According to PBE disordered spins, mean field, MnCoSi [P-62m, no. 189] (transition: Curie) has a TC^MFA (disordered spins) of 488 K.